Calculated properties

a-InGaZnO4 (cooling rate 3 K/ps), Zn atom (neighbours O at 1.91, 1.94, 2.07 and 2.11 Å; nearest metal Zn at 2.84 Å; 5.12 Å from the defect) at an O vacancy holding two H (charge +1; as H2; the missing O was bonded to 1 In, 1 Ga and 1 Zn; nearest metals In at 2.1 Å, Zn at 2.4 Å, Zn at 2.9 Å, Ga at 3.0 Å and Ga at 3.2 Å) / HSE06 on r2SCAN geometries (remark: not checked against measurements; a learned potential made the glass; it may ionize in a larger cell; the isotropic part lacks core polarization; this form is never the stable one in HSE06) / zinc-67 isotropic hyperfine constant: 38.2 MHz / smallest-magnitude principal value of the ⁶⁷Zn hyperfine tensor: 37.5 MHz / ⁶⁷Zn hyperfine tensor eigenvalue of second-largest magnitude: 37.5 MHz / ⁶⁷Zn hyperfine principal value (largest in magnitude): 39.6 MHz
amorphous Ga-Zn oxide (Ga:Zn = 1:5), Zn atom (neighbours O at 1.94, 1.94 and 1.96 Å; nearest metal Zn at 2.94 Å; 2.03 Å from the defect) at an O vacancy (charge +1; the missing O was bonded to 4 Zn; nearest metals Zn at 1.5 Å, Zn at 2.0 Å, Zn at 2.0 Å, Zn at 2.9 Å and Zn at 3.5 Å) / HSE06 on r2SCAN geometries (remark: not checked against measurements; a learned potential made the glass; the isotropic part lacks core polarization; this form is never the stable one in HSE06) / zinc-67 isotropic hyperfine constant: 97.0 MHz / smallest-magnitude principal value of the ⁶⁷Zn hyperfine tensor: 90.0 MHz / ⁶⁷Zn hyperfine tensor eigenvalue of second-largest magnitude: 91.0 MHz / ⁶⁷Zn hyperfine principal value (largest in magnitude): 109 MHz